Simulation summary

amorphous InGaZnO<sub>4</sub> with a low mass density of 4.75 g cm⁻³, In atom (bonded to 4 O and 1 H; to 6 O without the defect; 2.17 Å from the defect) at an O vacancy holding two H (charge 0; as two H on metals; the missing O was bonded to 2 In and 1 Ga; nearest metals Ga at 1.9 Å, In at 2.3 Å, In at 2.3 Å, In at 3.5 Å and Zn at 4.0 Å) | DFT (r2SCAN) (remark: such values missed their lab check, which had only other elements; a learned potential made the glass) | quadrupole coupling C_Q of ¹¹⁵In: 484 MHz | field-gradient asymmetry η: 0.63